DFT results

Calculations on the point defect N(P) (site 1 of 2) in As3 In6 P2 Sb1 (space group No. 156) (substitution level 1/6) with HSE yield a near-Fermi-level density of states (DOS, window half-width ≈ 0.4 eV) of 0.361 states/eV per atom. With HISS, we obtain for the neutral point defect V(Mo) (next to 6 Mo, 3 Ni and 3 Ru) in Mo3 Ni1 Ru2 (space group No. 187) (54-atom supercell) a near-Fermi-level density of states (DOS, window half-width ≈ 0.4 eV) of 0.621 states/eV per atom. With r2SCAN+SOC, we obtain for the point defect Ca(Y) in CrB-type YSi (substitution level 1/16) a near-Fermi-level density of states (DOS, window half-width ≈ 0.4 eV) of 0.493 states/eV per atom. With GAM, we obtain for O1 V8 (space group No. 136) a near-Fermi-level density of states (DOS, window half-width ≈ 0.4 eV) of 0.984 states/eV per atom. Calculations on Au1 Mg4 P4 Pd9 (space group No. 8) (pair in the far arrangement) with r2SCAN+D3(BJ)-ATM+SOC yield a near-Fermi-level density of states (DOS, window half-width ≈ 0.4 eV) of 0.237 states/eV per atom. With HSEsol, we obtain for Pd1 Zn2 Zr3 (space group No. 123) a near-Fermi-level density of states (DOS, window half-width ≈ 0.4 eV) of 0.627 states/eV per atom. Calculations on the neutral point defect Pd(Ti) in Cu1 Pd1 Rh1 Ti1 (space group No. 47) (32-atom supercell) with r²SCAN yield a near-Fermi-level density of states (DOS, window half-width ≈ 0.4 eV) of 0.371 states/eV per atom. Calculations on Y3Si2 (space group P4/mbm) with MS-PBEl yield a near-Fermi-level density of states (DOS, window half-width ≈ 0.4 eV) of 0.746 states/eV per atom. Calculations on the neutral point defect Ni(Zn) in Mg1 Ni4 Zn1 (space group No. 216) (24-atom supercell) with HSE yield a near-Fermi-level density of states (DOS, window half-width ≈ 0.4 eV) of 0.618 states/eV per atom. With r2SCAN+SOC, we obtain for the point defect B(N) (site 2 of 5) in Hf3 N5 Ti1 Zr1 (space group No. 160) (substitution level 1/20) a near-Fermi-level density of states (DOS, window half-width ≈ 0.4 eV) of 0.316 states/eV per atom. With GGA-PBEsol, we obtain for a neutral H interstitial in SnSi5 (space group P3m1) (36-atom cell) a near-Fermi-level density of states (DOS, window half-width ≈ 0.4 eV) of 0.190 states/eV per atom. Calculations on Sc substituting for Ni in LaNiO3 (space group R-3c) (12.5% Sc) with r²SCAN yield a near-Fermi-level density of states (DOS, window half-width ≈ 0.4 eV) of 0.109 states/eV per atom, a spin polarization around the Fermi energy of 92.70 %, a net magnetic moment of the simulation cell (spin only) of 7 μB and a largest single-site spin moment (m_max) of 1.238 μB.